Computed values

| compound | space group | system | method | remark | calculated bandgap energy [eV] |
|---|---|---|---|---|---|
| YAlSi | - | (110)-oriented film, ~7 Å thick, indexed on the ordered crystal's axes | r2SCAN meta-GGA | - | 0.00 |
| Tl₄ZnHgSn₂S₈ | P2, #3 | - | HSE06 hybrid DFT | - | 2.55 |
| (001)-oriented Ca₄In₂O surface | I4₁/amd, #141 | 6.8-Å-thick slab | HISS | - | 0.00 |
| (101̄0)-oriented Cu₂Si surface | P6̄2m, #189 | 9.9-Å-thick slab | HSE06 hybrid DFT | - | 0.00 |
| (110)-oriented Ca₂AuBi surface | Fm3̄m, #225 | 5.3-Å-thick slab | HSE06 hybrid DFT | - | 0.50 |
| (010)-oriented MgCd₃SSe₃ surface | Cm, #8 | 6.4-Å-thick slab | TASK | - | 3.43 |
| (112̄0)-oriented Ba₂AuCuAs₂ surface | P6̄m2, #187 | 6.6-Å-thick slab | HSE06 hybrid DFT | - | 0.54 |
| HfZrMoS₆ | P312, #149 | - | MN12-SX | - | 0.00 |
| (101)-oriented Pt₂Ni₃ surface | I4/mmm, #139 | 10.6-Å-thick slab | r2SCAN meta-GGA | - | 0.00 |
| ZrCr₂Al₄ | I4/mmm, #139 | - | DFT (PBEsol) | - | 0.00 |
| Y₆CoBi₂ | P6̄2m, #189 | - | PBEsol+DMFT | - | 0.00 |
| RuCo2Ni2Al5 | Cm | (11-20) surface, 8.1 Å film | HSE06 hybrid DFT | - | 0.00 |
| (010)-oriented CuVO₃ surface | Cm, #8 | 11.0-Å-thick slab | vdW-DF2 | doubtful: the gap is so narrow that the bands may be crossed or inverted | 0.06 |
| MgSc4Ag | - | (101) film, about 13 Å thick, with Y for the outermost Sc | r2SCAN meta-GGA | - | 0.00 |
| NbRuCu | I4mm | (110) surface, 6.8 Å film | HISS | - | 0.00 |
| sodium carbide | Immm, #71 | - | HSE06 hybrid DFT | - | 4.80 |